Calculated properties

β-Si3N4(0001) with 6.0 Si-H and 6.0 NH per nm², band of the bend of SiH bonded to three N (the lower in wavenumber of 2 such; 15 modes per cell), cell area 1.5 nm²; r2SCAN+rVV10; fraction of the band's vibrational character from the assigned motion 77 %
elementary step SiH2Br2* + * → SiHBr2* + H* on tetragonal MoSi2(112) with Si termination; r2SCAN+rVV10//rev-vdW-DF2 (remark: not checked against measurements); reaction energy for separately adsorbed reactants and products -1.34 eV
OH-terminated amorphous HfO2 (6.7 OH nm⁻²), C atom (in C11H24HfN3; bonded to H, 2 C and Hf; one of 5 alike) of reacted HfCp(NMe2)3 (split into C9H17HfN2 (on O) and C2H7N (with H from the slab, with no bond to the surface)), surface concentration Γ = 0.84 nm⁻²; HSE06 ΔSCF on r2SCAN+rVV10 geometries (remark: its lab check passed, but had no case like this; one small patch, and a learned potential made the glass; other products may be lower); C 1s core-level binding energy (CLBE, from the surface's pre-adsorption vacuum level, aligned to one measured peak) 288.37 eV
pristine Cu(111), reaction Ru(chd)(CO)3 → Ru(chd)(CO)2* + CO* (Ru(chd)(CO)3 = tricarbonyl(1,3-cyclohexadiene)ruthenium), 10 Pa gas pressure, 0.88 nm² cell; transition-state theory on optB88-vdW//r2SCAN+rVV10 (remark: r2SCAN+rVV10 missed its lab check on sticking probabilities; a lower, reacted state exists; the product can fall back, so it assumes a further step that takes 1 s; with estimated vibrations); log10 of net reaction events per site per second at 150 °C, disregarding competing reactions 1.8; log10 of net reaction events per site per second at 250 °C, disregarding competing reactions -1.0; log10 of net reaction events per site per second at 350 °C, disregarding competing reactions -2.9; log10 of net reaction events per site per second at 450 °C, disregarding competing reactions -4.2
interstitial H near the interface of amorphous HfO2 on amorphous In3GaZn2O8, 3.0 Å into the amorphous In3GaZn2O8 from interface 1, bonded to 1 O at charge +1, bonded to 1 Ga + 1 In at charge -1; HISS (remark: one site in one model; one charge is only metastable; the glass itself may hold the carrier; the same calculation in HSE06 missed its lab check); (+1/-1) charge transition level above the VBM of amorphous In3GaZn2O8 3.91 eV
SiO2/Si(110) interface, Si atom (bonded to 4 Si at 2.35 to 2.36 Å; 8.6 Å into the Si from the interface) in a stack; hybrid DFT (HSE06) (remark: one small model of the interface); IAO atomic charge of silicon in the electronic ground state 0.00 e
reaction 3/2 MoSi2(s) + MoF6(g) → 1/2 Mo5Si3(s) + 3/2 SiF4(g); optB88-vdW//rev-vdW-DF2 (remark: this method missed its lab check, putting depositions too far uphill); ΔEel for the reaction -5.60 eV; ΔG at 200 °C with each gas at 1 bar -5.95 eV; ΔG at 300 °C with each gas at 1 bar -6.03 eV; ΔG at 400 °C with each gas at 1 bar -6.10 eV
O-covered Ir(111) (0.25 ML, fcc sites, 2×2), In atom (bonded to 3 C, and to 3 Ir of the surface) of intact adsorbed InMe3, surface concentration Γ = 0.98 nm⁻²; r2SCAN ΔSCF on r2SCAN+rVV10 geometries (remark: not checked against measurements; at best metastable, as a reacted form is lower); core-level In 3d5/2 binding-energy shift (relative to In bonded to 3 C in gaseous InMe3, after adding the adsorbate-free surface's work function) -2.25 eV; initial-state part of the In 3d5/2 shift (relative to In bonded to 3 C in gaseous InMe3, after adding the adsorbate-free surface's work function) 0.37 eV; final-state (screening) part of the In 3d5/2 shift (relative to In bonded to 3 C in gaseous InMe3, after adding the adsorbate-free surface's work function) -2.62 eV
HfO2 on GaAs(110), Hf atom (bonded to 5 O at 2.01 to 2.35 Å and 2 As at 2.80 to 2.96 Å; 1.1 Å into the amorphous HfO2 from the interface) in a stack; PBEsol ΔSCF on HSE06 geometries (remark: atoms' shifts narrowly missed their lab check; one small model of the interface; the frozen core made Hf's shifts 21% too large in test molecules); Hf 4f binding energy shift relative to the average inside the amorphous HfO2 -0.44 eV; Hf 4f binding energy shift without final-state screening, measured from the average line inside the amorphous HfO2 0.17 eV; total minus initial-state Hf 4f core-level shift (both relative to the mean line inside the amorphous HfO2) -0.61 eV
Mo(110), with half a layer of O in threefold hollows (2×1), surface O atom (bonded to 3 Mo, and to Hf of the adsorbate; 0.1 Å above the adsorbate-free surface's top heavy atom; one of 2 alike) beside intact adsorbed HfCl4, coverage 0.89 per nm²; RPBE ΔSCF on r2SCAN+rVV10 geometries (remark: its lab check passed, but had no case like this; at best metastable, as a reacted form is lower); O 1s core-level binding energy (CLBE, Fermi-level reference, aligned to one measured peak) 530.74 eV
amorphous phase of In-Ga-Zn-O with 1:1:4 cation stoichiometry, Zn atom (bonded to 4 O; 3.55 Å from the defect) at an O vacancy holding one H (charge +1; as H on metal; the missing O was bonded to 4 Zn; nearest metals Zn at 2.0 Å, Zn at 2.0 Å, Zn at 2.0 Å, Zn at 3.0 Å and Zn at 3.4 Å); LAK on r2SCAN geometries (remark: such values missed their lab check; a learned potential made the glass); ⁶⁷Zn quadrupolar coupling constant C_Q 24.6 MHz
pseudomorphic Pd on clean cubic TaN(100); r2SCAN+rVV10; lattice misfit of the film to the substrate, relative to the film's own fcc (100) (positive = film under tensile strain) 12.8 %; equi-biaxial in-plane strain referenced to volume-matched bcc (100) (positive = tensile) 0.5 %